Simulation summary

formula	space group	theory	spectral reflectance R(λ) at 450 nm [%]	spectral reflectance R(λ) at 550 nm [%]	spectral reflectance R(λ) at 633 nm [%]	spectral reflectance R(λ) at 650 nm [%]
ScIn2Ga	P4/mmm	DFT-r2SCAN	63	70	72	71